Calculated properties

At the DFT-r2SCAN level, CdMgSSe in P3m1 (+3% equibiaxial strain in (0001)) shows an energy relative to the unstrained cell of 12.26 meV/atom and a mean in-plane stress, positive in tension of 2.460 GPa.
According to DFT-PBEsol, MgSe in R3m (+2% uniaxial strain along [1-100]) has an energy relative to the unstrained cell of 1.364 meV/atom and a uniaxial stress, positive in tension of 0.853 GPa.
According to SevenNet-l3i5 (machine-learned potential), AlFe₂Zr₂ in Immm (uniaxial strain ε = -1.5% along [100]) has an energy relative to the unstrained cell of 1.150 meV/atom and a uniaxial stress, positive in tension of -1.480 GPa.
According to DFT-PBEsol, Al₂Ga₃BAs₆ in P3m1 (+1.6% equibiaxial strain in (0001)) has an energy relative to the unstrained cell of 5.384 meV/atom and a mean in-plane stress, positive in tension of 2.471 GPa.
According to AM05, hcp Mg (uniaxial strain ε = -3.6% along [11-20]) (remark: doubtful) has an energy relative to the unstrained cell of 4.483 meV/atom.
According to PET-MAD-S 1.6 (machine-learned potential), Ga₃InBa in I-4m2 (+2% equibiaxial strain in (001)) has an energy relative to the unstrained cell of 4.956 meV/atom and a mean in-plane stress, positive in tension of 1.597 GPa.
At the SevenNet-l3i5 (machine-learned potential) level, Ag₃ZnPt₄La₂ in C222 (-1% equibiaxial strain in (100)) shows an energy relative to the unstrained cell of 2.015 meV/atom and a mean in-plane stress, positive in tension of -1.562 GPa.
At the DFT-PBEsol level, HgTe in P4₂/mnm (+1.5% equibiaxial strain in (001), other strain components zero) shows an energy relative to the unstrained cell of 3.901 meV/atom and a mean in-plane stress, positive in tension of 1.105 GPa.
According to DFT-r2SCAN, Ga₄In₂PAs₅ in Pmm2 (uniaxial strain ε = -3.6% along [001]) has an energy relative to the unstrained cell of 7.182 meV/atom and a uniaxial stress, positive in tension of -2.541 GPa.
According to DFT-PBEsol, Ag2Ga2S3Te in C2 (-0.75% biaxial strain in the (010) plane) has an energy relative to the unstrained cell of 0.528 meV/atom and a mean in-plane stress, positive in tension of -0.491 GPa.
At the GFN1-xTB (tight binding) level, W4S3Se5 in P3m1 (+2.4% biaxial strain in the (0001) plane) shows an energy relative to the unstrained cell of 13.36 meV/atom and a mean in-plane stress, positive in tension of 4.740 GPa.
According to BEEF-vdW, Bi₂In₂Se₅ in P-3m1 (-4.5% equibiaxial strain in (0001)) has an energy relative to the unstrained cell of 26.29 meV/atom and a mean in-plane stress, positive in tension of -3.441 GPa.